DFT results

Within RPBE//r²SCAN+rVV10, the removal of one surface atom as Ag(g) on initially unpassivated silver (111) surface with fluorine adsorbed to an areal density of 3.5 atoms/nm² (cell area 0.86 nm²) (remark: not checked against measurements; an upper bound) is found to have an E_removal (easiest site found, any ligands from the surface) of 2.09 eV. Within HSE06//r²SCAN+rVV10, the removal of one surface atom as SiCl2(g) on originally adsorbate-free Si(111) in the (2×2) adatom/rest-atom reconstruction, with 2.6 Cl nm⁻² added by adsorption (cell area 1.53 nm²) (remark: not checked against measurements; a rebuilt layer, which a real surface needn't reach; an upper bound) is found to have an E_removal (easiest site found, any ligands from the surface) of 4.27 eV. Within RPBE//r²SCAN+rVV10, the removal of one surface atom as Pd(g) on initially unpassivated palladium (111) surface with oxygen adsorbed to an areal density of 15.3 atoms/nm² (cell area 0.79 nm²) (remark: not checked against measurements; a rebuilt layer, which a real surface needn't reach; an upper bound; its electronic state is in doubt; r2SCAN+rVV10's magnetism here may be an artefact) is found to have an E_removal (easiest site found, any ligands from the surface) of 3.14 eV. The removal of one surface atom as H2O(g) on hydroxylated α-Al2O3(1-102), with 4.1 terminal OH and 4.1 bridging OH per nm², after adsorbing 0.8 HF per nm² (cell area 1.22 nm²) was studied in r²SCAN+rVV10 (remark: not checked against measurements; an upper bound; the starting surface has a lower form), where its E_removal (easiest site found, any ligands from the surface) equals 1.85 eV. The removal of one surface atom as InBr(g) on initially clean InP(110) after adsorption of 4.1 Br atoms per nm² (cell area 1.47 nm²) was studied in RPBE//r²SCAN+rVV10 (remark: not checked against measurements; a rebuilt layer, which a real surface needn't reach; an upper bound), where its E_removal (easiest site found, any ligands from the surface) equals 1.72 eV. The removal of one surface atom as H2O(g) on initially bare rutile SnO2(110), after adsorbing 3.1 H per nm² (1.29 nm² cell) was studied in HSE06//r²SCAN+rVV10 (remark: not checked against measurements; a rebuilt layer, which a real surface needn't reach; an upper bound; electrons probably enter the slab's conduction band, so it's sensitive to the cell and method; sensitive to the slab's thickness), where its E_removal (easiest site found, any ligands from the surface) equals 2.23 eV. The removal of one surface atom as TiBr4(g) on rearranged form of bare C54-TiSi2(001), after adsorbing 7.7 Br per nm² (1.57 nm² cell) was studied in r²SCAN+rVV10 (remark: not checked against measurements; a rebuilt layer, which a real surface needn't reach; an upper bound), where its E_removal (easiest site found, any ligands from the surface) equals 1.49 eV. The removal of one surface atom as TiCl4(g) on initially adsorbate-free anatase TiO2(001) with 3.1 × 10¹⁴ O atoms/cm² replaced, 2 Cl for each O (cell area 1.28 nm²) was studied in HSE06//r²SCAN+rVV10 (remark: not checked against measurements; a rebuilt layer, which a real surface needn't reach; an upper bound; the starting surface has a lower form), where its E_removal (easiest site found, any ligands from the surface) equals 2.05 eV. The removal of one surface atom as CF4(g) on 4H-SiC(11-20) dosed from the pristine state to 14.9 adsorbed HF per nm² (cell area 1.07 nm²) was studied in rev-vdW-DF2//r²SCAN+rVV10 (remark: not checked against measurements; a rebuilt layer, which a real surface needn't reach; an upper bound), where its E_removal (easiest site found, any ligands from the surface) equals 10.45 eV. The removal of one surface atom as WF6(g) on initially unpassivated tungsten (100) surface with fluorine adsorbed to an areal density of 7.5 atoms/nm² (cell area 0.80 nm²) was studied in rev-vdW-DF2//r²SCAN+rVV10 (remark: not checked against measurements; an upper bound; r2SCAN+rVV10's magnetism here may be an artefact), where its E_removal (easiest site found, any ligands from the surface) equals 8.31 eV. The removal of one surface atom as Mo(g) on initially unpassivated molybdenum (100) surface with hydrogen adsorbed to an areal density of 10.1 atoms/nm² (cell area 0.79 nm²) was studied in rev-vdW-DF2//r²SCAN+rVV10 (remark: not checked against measurements; an upper bound; r2SCAN+rVV10's magnetism here may be an artefact), where its E_removal (easiest site found, any ligands from the surface) equals 7.17 eV. Within HSE06//r²SCAN+rVV10, the removal of one surface atom as GaF3(g) on GaN(0001) slab with F at three per four uppermost Ga atoms, after 1.0 N per nm² were each swapped for 3 F (cell area 1.05 nm²) (remark: not checked against measurements; a rebuilt layer, which a real surface needn't reach; an upper bound; the polar slab has an unscreened field) is found to have an E_removal (easiest site found, any ligands from the surface) of 4.03 eV. Within HSE06//r²SCAN+rVV10, the removal of one surface atom as SiBr4(g) on reconstructed, initially clean β-Si3N4(0001) slab with 3 Br substituted for each of 4.0 N atoms per nm² (cell area 1.50 nm²) (remark: not checked against measurements; a rebuilt layer, which a real surface needn't reach; an upper bound) is found to have an E_removal (easiest site found, any ligands from the surface) of 0.53 eV. Within r²SCAN+rVV10, the removal of one surface atom as AlF3(g) on 3/4-ML F-covered AlN(0001) (ML = one F per top Al) after uptake of 1.0 HF per nm² (cell area 1.00 nm²) (remark: not checked against measurements; a rebuilt layer, which a real surface needn't reach; an upper bound; the polar slab has an unscreened field) is found to have an E_removal (easiest site found, any ligands from the surface) of 6.20 eV. The removal of one surface atom as H2O(g) on initially clean amorphous InGaZnO4 after adsorption of 6.0 HBr/nm² (cell area 1.16 nm²) was studied in rev-vdW-DF2//r²SCAN+rVV10 (remark: not checked against measurements; a rebuilt layer, which a real surface needn't reach; an upper bound; one patch of a glass that a learned potential made), where its E_removal (easiest site found, any ligands from the surface) equals 0.65 eV. Within RPBE//r²SCAN+rVV10, the removal of one surface atom as SiBr4(g) on Br-adsorbed NiSi(010) (14.2 atoms/nm² on the bare surface, Pnma setting with b shortest) (cell area 1.13 nm²) (remark: not checked against measurements; a rebuilt layer, which a real surface needn't reach; an upper bound; the starting surface has a lower form) is found to have an E_removal (easiest site found, any ligands from the surface) of -0.78 eV. Within RPBE//r²SCAN+rVV10, the removal of one surface atom as H2O(g) on bare SrO-terminated tetragonal SrTiO3(001) after adsorption of 9.9 HBr per nm² (cell area 1.21 nm²) (remark: not checked against measurements; a lower structure may exist; a rebuilt layer, which a real surface needn't reach; an upper bound) is found to have an E_removal (easiest site found, any ligands from the surface) of 0.97 eV. The removal of one surface atom as GeHCl2(g) on Ge(100)-(2×1):H (one H on each dimer atom) after adsorbing 4.7 HCl per nm² (cell area 1.28 nm²) was studied in rev-vdW-DF2//r²SCAN+rVV10 (remark: not checked against measurements; a rebuilt layer, which a real surface needn't reach; an upper bound), where its E_removal (easiest site found, any ligands from the surface) equals 2.61 eV. Within rev-vdW-DF2//r²SCAN+rVV10, the removal of one surface atom as Nb(g) on initially unpassivated niobium (110) surface with nitrogen adsorbed to an areal density of 9.8 atoms/nm² (cell area 0.92 nm²) (remark: not checked against measurements; a rebuilt layer, which a real surface needn't reach; an upper bound) is found to have an E_removal (easiest site found, any ligands from the surface) of 7.87 eV. The removal of one surface atom as CCl(g) on initially bare diamond(100), with symmetric dimers (2×1), after adsorbing 4.0 Cl per nm² (1.01 nm² cell) was studied in HSE06//r²SCAN+rVV10 (remark: not checked against measurements; an upper bound; r2SCAN+rVV10's magnetism here may be an artefact), where its E_removal (easiest site found, any ligands from the surface) equals 8.58 eV. Within r²SCAN+rVV10, the removal of one surface atom as NbCl(g) on initially bare NbN(100) after substitution of 2.6 N per nm², each by 3 Cl (cell area 0.78 nm²) (remark: not checked against measurements; an upper bound) is found to have an E_removal (easiest site found, any ligands from the surface) of 7.26 eV. Within HSE06//r²SCAN+rVV10, the removal of one surface atom as LaF3(g) on rearranged form of fluorinated hexagonal La2O3(0001), with F, after adsorbing 1.7 HF per nm² (1.20 nm² cell) (remark: not checked against measurements; a rebuilt layer, which a real surface needn't reach; an upper bound) is found to have an E_removal (easiest site found, any ligands from the surface) of 4.81 eV. Within RPBE//r²SCAN+rVV10, the removal of one surface atom as SiO(g) on 2×1 dimer-reconstructed (100) face of Si0.5Ge0.5, with one H bonded to each dimer atom, once it has adsorbed 13.1 × 10¹⁴ O cm⁻² (cell area 1.23 nm²) (remark: not checked against measurements; a rebuilt layer, which a real surface needn't reach; an upper bound; one random arrangement of the alloy) is found to have an E_removal (easiest site found, any ligands from the surface) of 3.29 eV. The removal of one surface atom as Rh(g) on initially unpassivated rhodium (111) surface with fluorine adsorbed to an areal density of 4.0 atoms/nm² (cell area 0.75 nm²) was studied in rev-vdW-DF2//r²SCAN+rVV10 (remark: not checked against measurements; an upper bound; r2SCAN+rVV10's magnetism here may be an artefact), where its E_removal (easiest site found, any ligands from the surface) equals 6.94 eV.